Simulation summary

Calculations on potassium lithium phosphide (KLi₂P) in Fm3̄m with HSE06 yield a calculated band gap Eg of 2.80 eV.
Calculations on UCuAs2 in P4/nmm with r2SCAN yield a formation energy from the elements of -0.71 eV/atom.